triclinic PbAl$_2$(SeO$_3$)$_4$ (space group P1, No. 1) by r2SCAN meta-GGA → m$_h$* (19° from b) 1.8 m_e, hole effective mass at 21° from the a axis 4.8 m_e, hole eff. mass (19° from [111]) 7.3 m_e
monoclinic CH$_5$ClN$_6$ (space group P2$_1$/c, No. 14) by r2SCAN+rVV10 → hole mass 4° off the c-axis 4.4 m_e, hole effective mass along [010] 6.3 m_e, hole effective mass at 4° from the normal to the bc plane 11 m_e
ZnInMoO4 (space group Imma) by r2SCAN+U → hole effective mass along [010] 4.6 m_e, effective hole mass along the crystallographic c axis 4.8 m_e, a-axis hole effective mass 7.0 m_e
monoclinic Cs$_2$VCl$_4$F$_2$ (space group C2/m, No. 12) by r2SCAN+U+rVV10 → hole effective mass along [010] 11 m_e, hole effective mass at 4° from the a axis 18 m_e
tetragonal NaLaNb$_2$O$_7$ (space group I$\bar{4}$m2, No. 119) by r2SCAN meta-GGA → ab-plane hole mass 2.1 m_e
triclinic (C$_{12}$H$_{14}$N$_2$)Cl$_2$ (space group P$\bar{1}$, No. 2) by r2SCAN+rVV10 → hole effective mass along [110] 3.5 m_e, hole eff. mass (26° from [1$\bar{1}$1]) 11 m_e, hole eff. mass (18° from [1$\bar{1}$$\bar{1}$]) 23 m_e
La3AtO7 (space group Cmcm) by r2SCAN meta-GGA → effective hole mass along the crystallographic c axis 1.1 m_e, a-axis hole effective mass 1.9 m_e, hole effective mass along [010] 2.7 m_e
monoclinic C$_{13}$H$_{11}$NOS (space group P2$_1$, No. 4) by r2SCAN+rVV10 → hole effective mass along [010] 4.1 m_e, hole effective mass at 4° from the a axis 23 m_e